Calculated properties

| formula | symmetry | case | functional | remark | DOS near EF (about ±0.4 eV) [states/eV per atom] |
|---|---|---|---|---|---|
| ZrTiS2Se2 | P-3m1 | neutral S vacancy, 24-atom cell | LDA | doubtful | 0.478 |
| TaScSe2Te2 | No. 156 | - | PBE+rVV10L | - | 0.542 |
| Ti2ZrMoHfN5 | No. 8 | - | r²SCAN+SOC | - | 0.376 |
| Hf2Al4C5 | No. 166 | neutral vacancy on the C sublattice (V(C)) (next to 6 Hf), calculated in a cell of 33 atoms | PW91 | - | 0.162 |
| ordered W0.5Mo0.5C | No. 25 | - | r²SCAN | - | 0.173 |
| TiBeCTe | No. 160 | neutral vacancy on the Te sublattice (V(Te)), calculated in a cell of 28 atoms | PBEsol | - | 0.456 |
| hexagonal antiperovskite Ba3NaN | - | - | r²SCAN | - | 0.708 |
| GeSb2Se4 | No. 166 | with +1.5% equibiaxial strain parallel to (0001) in the ordered crystal's frame | r²SCAN | - | 0.394 |